Calculated properties

crystal	case	method	distance from the Sc atom to its nearest neighbour, Te (charge +1) [Å]	displacement of the Sc atom from the lattice site (charge +1) [Å]
CdTe	substitutional Sc on the Cd site	DD-RSH-CAM	2.78	0.07